First-principles data

Pd6LaCa8 (R-3, No. 148); r2SCAN meta-GGA; electrons per atom (filled shells, La 5d) 2.4; band centre from the Fermi level (filled shells, La 5d) -2.31 eV; electrons per atom (filled shells, La 4f) 0.2; band centre from the Fermi level (filled shells, La 4f) -2.51 eV; electrons per atom (filled shells, Pd 4d) 9.6; band centre from the Fermi level (filled shells, Pd 4d) -3.03 eV
IrNiSrAs2 (I-4m2, No. 119); r2SCAN meta-GGA; electrons per atom (filled shells, As 4p) 3.9; band centre from the Fermi level (filled shells, As 4p) -4.36 eV
Ti5In2C3 (R-3m); r2SCAN meta-GGA; electrons per atom (filled shells, Ti 3d) 2.8; band centre from the Fermi level (filled shells, Ti 3d) -2.44 eV; electrons per atom (filled shells, In 5s) 1.2; band centre from the Fermi level (filled shells, In 5s) -5.44 eV; electrons per atom (filled shells, In 5p) 2.3; band centre from the Fermi level (filled shells, In 5p) -2.83 eV
La3Rh2 (R-3); r2SCAN meta-GGA; electrons per atom (filled shells, La 5d) 2.1; band centre from the Fermi level (filled shells, La 5d) -2.03 eV; electrons per atom (filled shells, La 4f) 0.2; band centre from the Fermi level (filled shells, La 4f) -1.88 eV; electrons per atom (filled shells, Rh 4d) 8.4; band centre from the Fermi level (filled shells, Rh 4d) -2.43 eV